Simulation summary

## CoS2O6F2 (space group P-3, trigonal), two-dimensional structure, 2 layers
SOGGA results
largest on-site spin moment: 2.639 μB

## Ti3Ru3Ni2Al2 (space group Amm2, orthorhombic), (010) face, 8.3 Å film
DFT-HSE06 results
remark: doubtful: it includes the strain energy of another functional's geometry
surface energy γ: 2.4 J m⁻²